Q: What does GGA-PBEsol give for the (110) surface of inverse Heusler Mn2FeAl (space group F-43m) (4.0 Å film) (remark: doubtful)?
A: The surface energy is 2.42 J/m^2.

Task: estimate the r²SCAN result for a (010)-oriented surface of monoclinic ScHf$_{2}$Zr$_{3}$N$_{6}$ (space group C2/m) (4.8 Å film).
Answer: surface energy 3.23 J/m^2